We ran DFT-r2SCAN on the TixHf1−xO2 (x = 0.7)/InSb insulator-semiconductor interface (remark: a learned potential made the glass; this method failed its lab check) and found that its density ρ of the insulating film is 4.977 g/cm3 and its optical dielectric constant of the insulator is 4.516.